Computed values

With r²SCAN with HSE06 band edges, we obtain for Au at an interstitial site (Au_i) in Ga3AlP4 [P-43m] (atomically ordered alloy) (remark: a lower state may be missing; such peaks were too low in GaN) a vertical emission energy for radiative hole capture by the -1 state of 1.21 eV.